Simulation summary

Cs1 Te3 Tl1 Zr1 (P2$_{1}$/c, No. 14), temperature: 300 by Boltzmann equation in r²SCAN -> average relative linewidth ⟨Γ/ω⟩ at 300 K from the r2SCAN phonon Boltzmann equation 8.59 %
C16 Ge1 Si15 (I$\bar{4}$3m, No. 217), temperature: 300 by Boltzmann equation in r²SCAN -> average relative linewidth ⟨Γ/ω⟩ at 300 K from the r2SCAN phonon Boltzmann equation 0.14 %
Bi2 O6 Zn1 (P4$_{2}$/mnm, No. 136), temperature: 300, grain: 50 by Boltzmann equation in r²SCAN -> average relative linewidth ⟨Γ/ω⟩ at 300 K from the r2SCAN phonon Boltzmann equation 1.83 %, relative coherence contribution to the lattice thermal conductivity at 300 K (BTE, r2SCAN) 4.39 %
Ba4Mn2O7 (Cmce), temperature: 300 by Boltzmann equation in r²SCAN -> average relative linewidth ⟨Γ/ω⟩ at 300 K from the r2SCAN phonon Boltzmann equation 2.04 %, relative coherence contribution to the lattice thermal conductivity at 300 K (BTE, r2SCAN) 6.02 %
Ag1 Cd1 Rb1 Te2 (I$\bar{4}$m2, No. 119) by Boltzmann equation in r²SCAN+rVV10 -> average relative linewidth ⟨Γ/ω⟩ at 300 K from the r2SCAN phonon Boltzmann equation 15.28 %
B2 K2 S5 (Aea2, No. 41) by Boltzmann equation in r²SCAN (remark: relaxed again to an a axis 6% shorter than its try's) -> average relative linewidth ⟨Γ/ω⟩ at 300 K from the r2SCAN phonon Boltzmann equation 11.12 %
KNa5V2O2S6 (Pna21), temperature: 300 by Boltzmann equation in r²SCAN -> average relative linewidth ⟨Γ/ω⟩ at 300 K from the r2SCAN phonon Boltzmann equation 8.83 %
Ag2 Ca1 Te2 (P$\bar{3}$m1, No. 164), temperature: 300 by Boltzmann equation in r²SCAN+rVV10 -> average relative linewidth ⟨Γ/ω⟩ at 300 K from the r2SCAN phonon Boltzmann equation 17.00 %
CrTiO2N (Cc), temperature: 300 by Boltzmann equation in r²SCAN -> average relative linewidth ⟨Γ/ω⟩ at 300 K from the r2SCAN phonon Boltzmann equation 0.99 %, relative coherence contribution to the lattice thermal conductivity at 300 K (BTE, r2SCAN) 1.89 %
Cr1 O4 W1 (C2/m, No. 12), temperature: 300 by Boltzmann equation in r²SCAN -> average relative linewidth ⟨Γ/ω⟩ at 300 K from the r2SCAN phonon Boltzmann equation 0.80 %, relative coherence contribution to the lattice thermal conductivity at 300 K (BTE, r2SCAN) 1.02 %
Al1 Cr1 N4 O2 P2 (Cm, No. 8), temperature: 300, grain: 20 by Boltzmann equation in r²SCAN -> average relative linewidth ⟨Γ/ω⟩ at 300 K from the r2SCAN phonon Boltzmann equation 0.45 %, relative coherence contribution to the lattice thermal conductivity at 300 K (BTE, r2SCAN) 0.29 %
Mg2Mn3Mo5N10 (R3m), temperature: 300 by Boltzmann equation in r²SCAN -> average relative linewidth ⟨Γ/ω⟩ at 300 K from the r2SCAN phonon Boltzmann equation 1.08 %, relative coherence contribution to the lattice thermal conductivity at 300 K (BTE, r2SCAN) 1.38 %
Hf1 O6 Te2 (Pa$\bar{3}$, No. 205), temperature: 300 by Boltzmann equation in r²SCAN+rVV10 -> average relative linewidth ⟨Γ/ω⟩ at 300 K from the r2SCAN phonon Boltzmann equation 29.10 %
KNa2P9 (P1), temperature: 300 by Boltzmann equation in r²SCAN -> average relative linewidth ⟨Γ/ω⟩ at 300 K from the r2SCAN phonon Boltzmann equation 15.50 %
Ru2 Sn1 Zr1 (Fm$\bar{3}$m, No. 225), temperature: 300 by Boltzmann equation in r²SCAN+rVV10 -> average relative linewidth ⟨Γ/ω⟩ at 300 K from the r2SCAN phonon Boltzmann equation 0.21 %, relative coherence contribution to the lattice thermal conductivity at 300 K (BTE, r2SCAN) 0.84 %
KNa8V3O3S9 (P21), temperature: 300 by Boltzmann equation in r²SCAN -> average relative linewidth ⟨Γ/ω⟩ at 300 K from the r2SCAN phonon Boltzmann equation 7.45 %, relative coherence contribution to the lattice thermal conductivity at 300 K (BTE, r2SCAN) 40.27 %